According to SCAN+rVV10, a neutral Y-on-Sn antisite in La3Y2Sn3 [P63/mcm] (32-atom cell) has a density of states within about 0.4 eV of the Fermi level of 0.942 states/eV per atom. At the AM05 level, Ti4C2SbP [P-6m2] shows a density of states within about 0.4 eV of the Fermi level of 0.509 states/eV per atom. At the DFT-PBEsol level, Li at the Mg position in SrMg2Rh [No. 63] (1-in-16 replacement) shows a density of states within about 0.4 eV of the Fermi level of 0.502 states/eV per atom. At the DFT-r2SCAN level, ScFe5 [No. 191] shows a density of states within about 0.4 eV of the Fermi level of 0.825 states/eV per atom, a spin polarisation near the Fermi level of -54.68 % and a largest spin moment on one atom of 2.608 μB. At the r2SCAN+SOC level, Au4In5Sn3 [No. 8] shows a density of states within about 0.4 eV of the Fermi level of 0.324 states/eV per atom. At the DFT-PBEsol level, Zr4PdAu [P4/mmm] shows a density of states within about 0.4 eV of the Fermi level of 0.662 states/eV per atom. At the DFT-r2SCAN level, a neutral In vacancy defect in CuInSn2 [No. 123] (simulation box of 32 atoms) shows a density of states within about 0.4 eV of the Fermi level of 0.380 states/eV per atom. At the DFT-HSE06 level, Mo3CP [No. 63] shows a density of states within about 0.4 eV of the Fermi level of 0.519 states/eV per atom.